Within ωB97X-D3(BJ), gaseous Al(OH)(Me-amd)2 (name: bis(N,N'-dimethylacetamidinato)(hydroxo)aluminium) is found to have a Hirshfeld charge on the Al atom of 0.48 e, a Hirshfeld charge on the hydroxo ligand of -0.31 e, a least positive Hirshfeld charge on one N,N'-dimethylacetamidinato ligand of -0.10 e and a most positive Hirshfeld charge on one N,N'-dimethylacetamidinato ligand of -0.08 e.